First-principles data

At the HSE06-D3(BJ)//r2SCAN+rVV10 level, the reaction O-H* + GeCl4 → O-GeCl3* + HCl (first ligand exchange) on hydroxylated monoclinic-phase HfO$_{2}$($\bar{1}$11) at 2.3 terminal plus 2.3 bridging OH per nm² (1.31 nm² surface cell) (remark: r2SCAN+rVV10 missed its lab check on barriers; other bonds change too; the path ends above the lowest product, and the step's own rise may be far lower; the saddle may be that of another motion) shows an overall kinetic barrier (largest E$_{later}$ − E$_{earlier}$ over all pairs of states, counting desorption) of 1.82 eV.